ThZr2SbO4 in P4/mmm | DFT (r2SCAN) | formation energy: -3.08 eV/atom
NiV<sub>2</sub>F<sub>12</sub> in #148 | r²SCAN+U | formation energy: -2.70 eV/atom
Mo<sub>6</sub>IrSi in #200 | DFT (PBE) | formation energy: -0.22 eV/atom
V<sub>2</sub>Ni<sub>3</sub>Ge in #194 | DFT (r2SCAN) | formation energy: -0.28 eV/atom
EuHPO<sub>4</sub> in #11 | r²SCAN+rVV10 | formation energy: -2.58 eV/atom
TmMgSn in #139 | DFT (r2SCAN) | formation energy: -0.62 eV/atom
YAgS2 in R3m | DFT (r2SCAN) | formation energy: -1.53 eV/atom
Th<sub>2</sub>Ru<sub>2</sub>Sn in #65, no spin | DFT (r2SCAN) | formation energy: -0.61 eV/atom
LiMnRhAs in #216 | DFT (r2SCAN) | formation energy: -0.50 eV/atom
Li<sub>4</sub>Ca<sub>3</sub>Si<sub>2</sub>N<sub>6</sub> in #2 | DFT (PBEsol) | formation energy: -1.08 eV/atom
RbSCN in #8 | DFT (r2SCAN) | formation energy: -0.50 eV/atom [expt.: RbSCN (Pbcm): formation enthalpy = -54 kcal/mol (298 K)]
Li5MgGe2 in Pmmn | DFT (PBE) | formation energy: -0.31 eV/atom